DFT results

We ran DFT-r2SCAN on Ga-site-doped GaP (F-43m) with 7.7×10²⁰ Zn atoms per cm³ (3.12% of that sublattice) (periodically doped with neutral impurities, r2SCAN cell parameters from before doping, excluding SOC) (remark: not checked against measurements) and found that its energy of the conduction valley at L relative to the band edge (undoped host) is 0.184 eV, its change on doping in the energy of the conduction valley at L relative to the band edge is -0.007 eV, its energy of the conduction valley at Γ relative to the band edge (undoped host) is 0.486 eV and its change on doping in the energy of the conduction valley at Γ relative to the band edge is 0.002 eV.
We ran HSE06 on r²SCAN geometries on GaAs (F-43m) with Cl on 3.12% of the As sites (6.9×10²⁰ cm⁻³) (periodic array of neutral dopants, at the undoped r2SCAN lattice, site symmetry mm2, no spin-orbit coupling) (remark: not checked against measurements) and found that its energy of the conduction valley at L relative to the band edge (undoped host) is 0.411 eV and its change on doping in the energy of the conduction valley at L relative to the band edge is -0.101 eV.
We ran TASK on r²SCAN geometries on Ga-site-doped GaP (F-43m) with 7.7×10²⁰ Sn atoms per cm³ (3.12% of that sublattice) (periodically doped with neutral impurities, r2SCAN cell parameters from before doping, excluding SOC) (remark: not checked against measurements) and found that its energy of the conduction valley at L relative to the band edge (undoped host) is 0.232 eV, its change on doping in the energy of the conduction valley at L relative to the band edge is 0.035 eV, its energy of the conduction valley at Γ relative to the band edge (undoped host) is 0.797 eV and its change on doping in the energy of the conduction valley at Γ relative to the band edge is 0.032 eV.
We ran LAK on r²SCAN geometries on Ga-site-doped GaP (F-43m) with 3.9×10²⁰ Mg atoms per cm³ (1.56% of that sublattice) (periodically doped with neutral impurities, r2SCAN cell parameters from before doping, excluding SOC) (remark: not checked against measurements) and found that its energy of the conduction valley at L relative to the band edge (undoped host) is 0.229 eV, its change on doping in the energy of the conduction valley at L relative to the band edge is -0.002 eV, its energy of the conduction valley at Γ relative to the band edge (undoped host) is 0.660 eV and its change on doping in the energy of the conduction valley at Γ relative to the band edge is -0.012 eV.
We ran DFT-r2SCAN on GaAs (F-43m) with P on 6.25% of the As sites (1.4×10²¹ cm⁻³) (periodic array of neutral dopants, at the undoped r2SCAN lattice, no spin-orbit coupling) (remark: not checked against measurements) and found that its energy of the conduction valley at L relative to the band edge (undoped host) is 0.411 eV and its change on doping in the energy of the conduction valley at L relative to the band edge is -0.009 eV.
We ran TASK on r²SCAN geometries on AlSb (F-43m) with Si on 3.12% of the Al sites (5.4×10²⁰ cm⁻³) (periodic array of neutral dopants, at the undoped r2SCAN+rVV10 lattice, no spin-orbit coupling) (remark: not checked against measurements) and found that its energy of the conduction valley at L relative to the band edge (undoped host) is 0.373 eV and its energy of the conduction valley at Γ relative to the band edge (undoped host) is 0.956 eV.
We ran LAK on r²SCAN geometries on Si-site-doped SiGe (F-43m) with 3.7×10²⁰ V atoms per cm³ (1.56% of that sublattice) (ordered alloy, periodically repeated neutral dopants, lattice constants fixed at the undoped r2SCAN values, no SOC) (remark: not checked against measurements) and found that its energy of the conduction valley at L relative to the band edge (undoped host) is 0.451 eV and its change on doping in the energy of the conduction valley at L relative to the band edge is -0.011 eV.